Simulation summary

Y₄Rh₃Pt (P4/mmm), neutral vacancy on the Rh sublattice (V_Rh) (site 3 of 3), 32-atom supercell, referenced to the pure elements / PET-MAD-S 1.6 (machine-learned potential) / energy of formation 1.7 eV